Calculated properties

Task: estimate the r2SCAN+rVV10 result for the band of the bend of OH bonded to Si (mixed with the motion of the slab's own bonds; Si-O stretch of OH bonded to Si; the lower in wavenumber of 2 such; 2 modes per cell) at the reacting site before the step O-HfCl3* + N2H4 → O-HfCl2(NHNH2)* + HCl (earlier: HfCl4 binds at O-H and loses Cl as HCl) on α-cristobalite SiO2(101) surface with 4.9 single silanol groups per nm² (simulation cell of 1.6 nm²) (remark: less sure, as it couples to atoms that were held).
Answer: share of the named motion in the band 65 %

Task: estimate the r2SCAN+rVV10 result for the band of the rock of CH3 bonded to N (mixed with the antisymmetric N-C stretch of CH3 bonded to N; the 4th highest in wavenumber of 4 such; one mode per cell) at the reacting site after the step N-H* + SiMe3(NMe2) → N-SiMe2(NMe2)* + CH4 on β-Si3N4(0001) with 6.0 NH2 and 6.0 NH per nm² (1.5 nm² cell) (remark: the product may have lower forms).
Answer: share of the named motion in the band 75 %